DFT results

Calculations on an O atom (bonded to 3 In; 3.83 Å from the defect) at an O vacancy (charge +2; the missing O was bonded to 1 In, 1 Ga and 2 Zn; nearest metals Zn at 1.9 Å, Ga at 2.4 Å, Zn at 2.5 Å, In at 2.6 Å and Ga at 3.4 Å) in InGaZnO$_{4}$ in the amorphous phase with r2SCAN meta-GGA (remark: such values missed their lab check; a learned potential made the glass; includes a lasting rearrangement of the glass) yield a ¹⁷O NMR quadrupolar coupling parameter C_Q of 4.93 MHz and a quadrupolar asymmetry parameter η$_{Q}$ of 0.79.